DFT results

Q: What does DFT (r2SCAN) give for ordered Cs0.5Rb0.5LiCdTe2 (space group C222)?
A: The formation energy is -1.06 eV/atom.

Q: What does hybrid DFT (HSE06) give for Ge_Sn (site 2 of 2) in Sn4MgSe5 (space group C2/m) (1 of 12 replaced)?
A: The density of states within about 0.4 eV of the Fermi level is 0.028 states/eV per atom.

Task: estimate the DFT-PBEsol result for MgHfPt2Sb2 (space group I-42d).
Answer: volume 20.9 Å³/atom

Q: What does MS-B86bl give for a (1 1 0)-oriented PbRa2TeO6 surface (space group Fm-3m) (12.3 Å thin film)?
A: The ionization energy is 4.92 eV.